DFT results

[MVS] HfFe₄Al₈ (space group I4/mmm, No. 139), 5 GPa: density of states within about 0.4 eV of the Fermi level = 0.473 states/eV per atom, spin polarisation near the Fermi level = -33.48 %, largest spin moment on one atom = 2.160 μB
[MEAM (force field)] V₅Co (space group Cmmm, No. 65), (001) biaxial strain, ε∥ = +1.5%, ε⊥ = 0: energy relative to the unstrained cell = 6.374 meV/atom, mean in-plane stress, positive in tension = 5.006 GPa
[PBEsol] Hg₅SeTe₄ (space group I4̄m2, No. 119), +1.8% shear deformation between [001] and [110]: energy relative to the unstrained cell = 0.655 meV/atom, shear stress = 0.352 GPa
[MACE-MPA-0 (machine-learned potential)] V2Cr3Ru (space group R-3m): elastic constant C44 = 77.55 GPa, Poisson's ratio (Hill average) = 0.335, longitudinal speed of sound in a polycrystal = 6.071 km/s, transverse speed of sound in a polycrystal = 3.022 km/s, elastic Debye temperature = 430.1 K